{"compound": "Tl2BaHgSe4", "space_group": "I222, #23", "method": "r2SCAN+rVV10", "formation energy [eV/atom]": -0.86}
{"compound": "Ba2FeBe3As4", "space_group": "P4/nmm, #129", "method": "r²SCAN", "volume [Å³/atom]": 20.2}